As2Se3 (space group C2/m), Si(Se), Wyckoff letter i, multiplicity 4, bonded to 3 As, mean bond length 2.64 Å by DD-RSH-CAM -> shortest Si–Se bond length, q = 0 2.37 Å, off-center displacement of Si (charge state 0) 0.84 Å, shortest Si–As bond length, q = -2 2.41 Å, off-center displacement of Si (charge state -2) 0.20 Å
zinc blende ZnSe (space group F-43m), Si(i) by DD-RSH-CAM (remark: the guest may have taken a host atom's site) -> shortest Si–Se bond length, q = +4 2.28 Å